Ta2O5 in Pmm2 | PBEsol | lattice parameter a 3.835 Å | unit cell dimension b 7.309 Å | unit-cell edge length c 6.189 Å | ρ 8.460 g/cc | average distance from each atom to its closest neighbor 1.934 Å [experimental value: Ta2O5 (orthorhombic): density = 8 g/cm³]
HfNbTi2O8 in Cm, -0.75% biaxial strain in the (001) plane | PBEsol | lattice parameter a 12.52 Å | unit cell dimension b 3.839 Å | unit-cell edge length c 6.701 Å | ρ 5.340 g/cc | average distance from each atom to its closest neighbor 1.897 Å | minimum distance from O to its nearest neighbors 1.802 Å
rhombohedral SrSb₂Fe₂O₇ in R32 | PBE+U | lattice parameter a 5.562 Å | unit-cell edge length c 24.20 Å
monoclinic AlIn₃P₂As₂ in Cm, +1% (001) biaxial strain | PBEsol | lattice parameter a 13.88 Å | unit cell dimension b 4.205 Å | unit-cell edge length c 7.145 Å | ρ 4.723 g/cc | average distance from each atom to its closest neighbor 2.492 Å | minimum distance from In to its nearest neighbors 2.539 Å
orthorhombic SnFeGe (tin iron germanide) in Ima2, spin-polarized, FM | PBEsol | lattice parameter a 5.061 Å | unit cell dimension b 6.179 Å | unit-cell edge length c 6.149 Å | ρ 8.539 g/cc | average distance from each atom to its closest neighbor 2.587 Å
orthorhombic Ti-Mo-Al compound Ti₃Mo₃Al₄ in Amm2 | PBEsol | lattice parameter a 3.345 Å | unit cell dimension b 9.629 Å | unit-cell edge length c 9.641 Å | ρ 5.769 g/cc | average distance from each atom to its closest neighbor 2.539 Å | minimum distance from Ti to its nearest neighbors 2.572 Å
ZrTiMoSi6 in P2 | PBEsol | lattice parameter a 4.755 Å | unit cell dimension b 6.577 Å | unit-cell edge length c 4.757 Å | ρ 5.172 g/cc | average distance from each atom to its closest neighbor 2.550 Å | β (conventional cell) 119.4 deg
monoclinic Ni₂Pd₃VSiGe₂ in Pm | PBEsol | lattice parameter a 6.144 Å | unit cell dimension b 3.572 Å | unit-cell edge length c 6.281 Å | ρ 9.010 g/cc | average distance from each atom to its closest neighbor 2.392 Å | β (conventional cell) 117.9 deg